DFT results

1. Hf2 O1 [#58], (010)-oriented surface, 8.5 Å film: hybrid DFT (HSE06) electron work function 3.96 eV
2. Fe2 O6 Sr1 Zr1 [#31], (110)-oriented surface, 8.8 Å film: optPBE-vdW (remark: not the ground state) mean density of states in a window of roughly ±0.2 eV centred on EF 0.321 states/eV per atom, spin polarization ratio near the Fermi energy -88.50 %, largest single-site spin moment (m_max) 3.697 μ_B
3. Ca1 Ga2 Ge1 Pd1 [#107], (100)-oriented surface, 4.1 Å film: hybrid DFT (HSE06) (remark: doubtful: it includes the strain energy of another functional's geometry) E_surf 0.99 J/m²
4. Mg2 Pt3 Ta1 [#123], (101)-oriented surface, 11.1 Å film: r2SCAN+SOC calculated Eg 0.00 eV
5. As1 N3 O2 Si4 [#1]: DFT (r2SCAN) calculated Eg 3.79 eV
6. Au1 Ti4 Zn1 [#123], Nb_Ti defect (next to 8 Ti and 4 Zn), 1 in 16: rVV10 mean density of states in a window of roughly ±0.4 eV centred on EF 0.853 states/eV per atom
7. As1 Sr1 [#71], (100)-oriented surface, 9.1 Å film: HISS ionization potential (IP) 3.14 eV
8. Sc1 Sn1 Te1 [#129], (001)-oriented surface, 8.8 Å film: DFT (r2SCAN) mean density of states in a window of roughly ±0.2 eV centred on EF 0.741 states/eV per atom